Computed values

orthorhombic ordered Zn0.75Hg0.25S (Amm2, no. 38) by DFT-r2SCAN -> max. Γ phonon freq. (computed cell) 343.6 cm-1, enthalpy of mixing ΔH_mix from the P42/mnm end members ZnS and HgS 23.36 meV/atom
TiRh2 (Cmmm), +0.5% biaxial strain in the (001) plane by BEEF-vdW -> computed band gap Eg 0.00 eV
trigonal Al4YIn (P-3m1, no. 164) by DFT-r2SCAN -> formation energy from the elements -0.23 eV/atom
tetragonal Au3Mg2Ca (P4/mmm, no. 123) by HSE12 -> mean atomic volume 19.7 Å3/atom
trigonal AgAsSe (P-3m1, no. 164) by PET-MAD-S 1.6 (machine-learned potential) -> lowest optical phonon frequency at Γ (imaginary shown as negative) 31.73 cm-1
orthorhombic Ca2P (Pnnm, no. 58), using the Sr2P cell parameters by GAM -> electronic density of states near the Fermi level (within about 0.2 eV) 0.889 states/eV per atom
tetragonal SnZnNa2Te4 (I-4, no. 82) by HISS+SOC -> computed band gap Eg 2.15 eV
rhombohedral Mo4Hf (R-3m, no. 166) by DFT-PBEsol -> compression modulus 235 GPa
monoclinic CuZnCa4O6 (C2/m, no. 12) by AM05 -> highest spin magnetic moment among all atomic sites 0.451 Bohr magnetons
1T-HfS2, uniaxial ε_[1-100] = +3%, ε⊥ = 0 by GW (G0W0 from HSE06) -> computed direct band gap 3.111 eV
hexagonal Sn2ZnCuBa2 (P-6m2, no. 187) by DFT-r2SCAN -> unit-cell parameter a 4.597 Å, c 10.18 Å, mass density 5.713 g/cm^3, mean distance to the closest neighbouring atom 2.978 Å
cubic AlGaPd (F-43m, no. 216) by DFT-PBEsol -> lowest optical phonon frequency at Γ (imaginary shown as negative) 179.5 cm-1, electronic mean free path ℓ at 300 K 10.18 nm